Computed values

r2SCAN run on CaMgGa6 (Pmm2) finished: unscreened plasma energy of free electrons = 5.85 eV, least unscreened plasma energy over polarisations = 3.86 eV, lowest plasmon = 13.27 eV, plasmonic quality −ε1/ε2 at 633 nm = 0.32, sunlight absorbed by an opaque piece = 29 %, daylight through a 10 nm film = 13 %